non-crystalline Ga-Zn oxide of metal composition Ga:Zn = 1:1, O atom (bonded to 1 Ga and 3 Zn; 3.16 Å from the defect) at an O vacancy (charge 0; the missing O was bonded to 2 Ga and 1 Zn; nearest metals Ga at 1.6 Å, Zn at 1.7 Å, Ga at 2.8 Å, Zn at 3.0 Å and Ga at 3.2 Å) by LAK on r2SCAN geometries (remark: such values missed their lab check; a learned potential made the glass; the sign means little, as η is near 1) → quadrupole coupling C_Q of ¹⁷O 3.17 MHz
a rearranged form of hydroxylated tetragonal SrTiO3(001), SrO-ended, with OH that bridge two Sr and lattice OH, after adsorbing 6.6 HCl per nm², 1.21 nm² cell by r2SCAN+rVV10 (remark: a rebuilt layer, which a real surface needn't reach) → mean Bader charge before the modification (surface Sr bonded to 1 Cl of the added atoms) 1.63 e, mean Bader charge after the modification (surface Sr bonded to 1 Cl of the added atoms) 1.64 e, mean length of the intact back bonds to O before the modification (surface Sr bonded to 1 Cl of the added atoms) 2.610 Å, mean length of the intact back bonds to O after the modification (surface Sr bonded to 1 Cl of the added atoms) 2.671 Å
zinc-blende GaAs, Ptᵢ center, charge 0, atom: Ga with 4 As at 2.41 to 2.64 Å and 1 Pt at 2.46 Å, 2.5 Å from the defect by PBEsol ΔSCF on r2SCAN geometries (remark: such values missed their lab check, which had only other elements; one k-point can split like atoms by about 0.3 eV) → core-level Ga 2p binding-energy shift (relative to the perfect crystal) -0.13 eV
fluorinated m-ZrO₂(-111) with 18.0 F/nm², ligand transfer F* + HCOOH → HCOO* + HF, which hands HCOO to a top Zr atom (originally bonded to 5 F and 3 O), 1.33 nm² cell by r2SCAN+rVV10 (remark: the product has a lower form; the starting site has a lower form; the surface is metastable, as it has a lower form) → zero-point correction to the reaction energy (from the separated reactants to the separated products) -0.05 eV
pristine Ru(0001), band of the in-plane vibration of H bonded to three Ru (2 modes per cell) at the reacting site after the step RuCp2 → C10H9Ru* + H* (RuCp2 dissociates at a C-H bond of a ring), 1.0 nm² cell by r2SCAN+rVV10 (remark: such values missed their lab check in r2SCAN+rVV10; the product may have lower forms) → harmonic wavenumber (intensity-weighted mean) 815 cm-1, harmonic wavenumber with D in place of H 578 cm-1
bixbyite In₂O₃, Oᵢ-Si_In complex, charge -1, C1 symmetry, local vibrational mode: the 3rd highest of 6 found about its light atoms, mainly a stretch of O-Si by HSE06 at r2SCAN's lattice (remark: its lab check passed, but had no case like this; further local modes may be missing) → harmonic wavenumber 888 cm-1
bare Ag(111), reaction TiCl4 → TiCl3* + Cl* (dissociative adsorption), 1.15 nm² cell by transition-state theory on rev-vdW-DF2//r2SCAN+rVV10 (remark: r2SCAN+rVV10 missed its lab check on barriers; a structure isn't fully relaxed) → log10 of the rate constant of crossing the barrier in s⁻¹ (from the adsorbed state, 300 °C) 8.0, log10 of the rate constant of crossing the barrier in s⁻¹ (from the adsorbed state, 400 °C) 8.6
reaction Ir(cod)(Cp)* → Ir(Cp)* + cod* on Ir(211) precovered with 1.6 (Cp) per nm², 1.82 nm² cell, cod: 1,5-cyclooctadiene by r2SCAN+rVV10//rev-vdW-DF2 (remark: the same calculation in rev-vdW-DF2 missed its lab check on clean surfaces' barriers; the barrier may be far too high, as the path may not begin at the reactant's lowest pose; the path may rise further; any barrier to entering the layer is left out; only an estimate, as no saddle converged) → energy of the transition state relative to the gas-phase reactant -0.63 eV